Sr2Cu4GeAs3 [P-4m2, #115] by r2SCAN meta-GGA → mean net atomic charge of Sr from Bader analysis 1.40 e, mean net atomic charge of Cu from Bader analysis 0.01 e, mean net atomic charge of Ge from Bader analysis -0.23 e, mean net atomic charge of As from Bader analysis -0.88 e